tetragonal Ti2CO (I4_1/amd) by DFT-r2SCAN → density of states within about 0.2 eV of the Fermi level 0.372 states/eV per atom
tetragonal Ti2NbIn(110) surface (P4/mmm), t_film = 7.1 Å by DFT-r2SCAN → density of states within about 0.2 eV of the Fermi level 1.233 states/eV per atom
PdAgF4 (C2/m), (100) surface, 7.1 Å film by SOGGA → density of states within about 0.2 eV of the Fermi level 0.252 states/eV per atom
cubic Ca8PN4(001) surface (F-43m), t_film = 10.5 Å by DFT-PBEsol → density of states within about 0.2 eV of the Fermi level 0.198 states/eV per atom